Calculated properties

wurtzite-phase Al0.67Sc0.33N(0001) layer between two molybdenum (110) contacts held at the same potential, 8 cation planes thick, ordered alloy with zigzag chains of the rarer cation, bcc Mo strained to fit the film, abrupt single-domain model, with Pt in place of the metal of the electrode's first plane at its top interface | LDA on r2SCAN+rVV10 geometries (remark: not checked against measurements; an electrode reconstructed; such voltages were far off in lab checks, mostly with the wrong sign) | built-in voltage (top electron barrier minus bottom, at zero displacement field) 0.51 V
wurtzite-phase AlN(0001) layer between two platinum (111) contacts held at the same potential, 8 cation planes thick, fcc Pt strained to fit the film, single domain, with 1/3 O added for each outermost cation at its top interface | RPBE on r2SCAN+rVV10 geometries (remark: not checked against measurements; an electrode reconstructed; an interface reacted; such voltages were far off in lab checks, mostly with the wrong sign) | built-in voltage (top electron barrier minus bottom, at zero displacement field) -0.68 V
shorted ferroelectric capacitor with P4mm KNbO3(001) meeting the terminal Ru plane of RuAl(001) at both interfaces, N = 16 cation planes, terminations NbO2 (bottom) and KO (top), RuAl electrodes, CsCl structure, in-plane lattice set by the film, sharp interfaces, single domain | TASK on r2SCAN+rVV10 geometries (remark: not checked against measurements; the electrode is strained by up to 5.8%; sensitive to the k-mesh; carriers spilled into the film in r2SCAN+rVV10, so barriers and fields reflect a pinned band edge, not the interface; such voltages were far off in lab checks, mostly with the wrong sign) | built-in voltage (top electron barrier minus bottom, at zero displacement field) -0.24 V